DFT results

Li₃Ag₆Au₂ (C2/m, No. 12)
functional: vdW-DF-cx
theoretical E_gap: 0.0 eV

TaW₃Nb (Fmm2, No. 42)
functional: HSE06 hybrid DFT
theoretical E_gap: 0.0 eV

MnNi₄Si₂Ge₄ (I-42m, No. 121)
functional: HSE06 hybrid DFT
theoretical E_gap: 0.0 eV

Mn₆Co₅Ni (Immm, No. 71), (001) surface plane, slab thickness = 6.0 Å
functional: r2SCAN meta-GGA
theoretical E_gap: 0.0 eV

CdGe₂O₅ (P-1, No. 2), (100) surface plane, slab thickness = 9.7 Å
functional: HSE06 hybrid DFT
theoretical E_gap: 3.4 eV

Y2RhSn (P21/m), (010) surface, 7.7 Å film
functional: HSE06 hybrid DFT
theoretical E_gap: 0.0 eV

Hf5ZrCo2 (Cm)
functional: r2SCAN meta-GGA
theoretical E_gap: 0.0 eV

RbK₂PtO₄ (I-4m2, No. 119)
functional: HSE06 hybrid DFT
theoretical E_gap: 0.0 eV

Pt₄Ag₂Se₅S (Cm, No. 8)
functional: HSE06 hybrid DFT
theoretical E_gap: 0.7 eV

SrNiAl₂ (R-3m, No. 166)
functional: DFT (PBEsol)
theoretical E_gap: 0.0 eV

Tl3CdSb (P21/m)
functional: rMS-RPBEl
theoretical E_gap: 0.0 eV

TiNb₂Ru₃ (P-3m1, No. 164), (10-10) surface plane, slab thickness = 3.8 Å
functional: HSE06 hybrid DFT
theoretical E_gap: 0.0 eV

Ba₄MgIn (P4/mmm, No. 123), (110) surface plane, slab thickness = 12.0 Å
functional: r2SCAN meta-GGA
theoretical E_gap: 0.0 eV

PtNi2Sn4 (R-3m)
functional: r2SCAN+rVV10
theoretical E_gap: 0.0 eV

CsPdBr₃ (C2/m, No. 12), (010) surface plane, slab thickness = 21.4 Å
functional: HSE06 hybrid DFT
theoretical E_gap: 2.8 eV

Ba₂MgAu (R3m, No. 160), (11-20) surface plane, slab thickness = 4.7 Å
functional: HSE06 hybrid DFT
theoretical E_gap: 0.0 eV